{"compound": "MoOCl4(ads) → MoOCl3(ads) + Cl(ads) on Mo(110) at an O precoverage of 5.3 nm⁻²", "system": "1.12 nm² of surface per periodic cell", "method": "rev-vdW-DF2", "remark": "the layer rearranges into a higher form than its reference, and a lower one may exist", "Mo-Cl separation at the saddle point for the dissociating bond [Å]": 2.85, "ν_imag of the transition state (magnitude, slab frozen) [1/cm]": 24, "total net Bader charge of the adsorbed species in the TS geometry [e]": -2.08, "ZPE difference between transition state and initial state [eV]": 0.00}
{"compound": "surface reaction MoO2(NH)Cl(ads) → MoO2(NH)(ads) + Cl(ads) on the Mo/N-terminated (001) plane of β-Mo2N", "method": "rev-vdW-DF2", "remark": "the program warned about an electronic state", "Mo-Cl separation at the saddle point for the dissociating bond [Å]": 3.35, "ν_imag of the transition state (magnitude, slab frozen) [1/cm]": 79, "total net Bader charge of the adsorbed species in the TS geometry [e]": -1.83, "ZPE difference between transition state and initial state [eV]": -0.02}
{"compound": "decomposition of MoCl5* to MoCl4* + Cl* over silicon-terminated Mo3Si(110) with preadsorbed iodine (5.2 atoms/nm²)", "system": "1.35 nm² of surface per periodic cell", "method": "rev-vdW-DF2", "Mo-Cl separation at the saddle point for the dissociating bond [Å]": 3.60, "ν_imag of the transition state (magnitude, slab frozen) [1/cm]": 16, "total net Bader charge of the adsorbed species in the TS geometry [e]": -0.68, "ZPE difference between transition state and initial state [eV]": -0.01}